Computed values

| compound | space group | case | method | remark | substitution energy [eV] |
|---|---|---|---|---|---|
| BiTaO4 | P-1 | Sr substituting for Ta (site 1 of 2), 1 in 4 | DFT-r2SCAN | - | 6.46 |
| Y3Pd2 | R-3 | Hf substituting for Y (10-fold site), 1 in 18 | optB88-vdW | doubtful: it includes the strain energy of another functional's geometry | 0.73 |
| paolovite (SnPd2) | - | substitutional indium on the tin site, 1 out of 8 | r2SCAN+SOC | doubtful: it includes the strain energy of another functional's geometry | -0.24 |
| tetragonal trilead tetraoxide | - | substitutional hafnium on the lead site (6-fold site), 1 out of 12 | SevenNet-l3i5 (machine-learned potential) | - | -7.59 |